Computed values

crystal  space group  case  method  result
TiNb4  I4/m  on the lattice of TiMo4  LDA  density of states within about 0.2 eV of the Fermi level 1.406 states/eV per atom
Mo₂Ru₃W₃  Pm  at 20 GPa  TM  density of states within about 0.2 eV of the Fermi level 0.937 states/eV per atom
Ga₂PdPtSc₂  P6̄m2  -  HSE06  density of states within about 0.2 eV of the Fermi level 0.298 states/eV per atom
CsCl-type AgLi  -  -  LDA+SOC  density of states within about 0.2 eV of the Fermi level 0.291 states/eV per atom; mean Fermi velocity 10.11 10⁵ m/s